Computed values

Crystal  Symmetry  Method  Lowest optical phonon at the zone centre (negative if imaginary) [cm⁻¹]
Cu2 S2 Se1 Sn1  Cc, #9  PET-OMAD-S (machine-learned potential)  45.94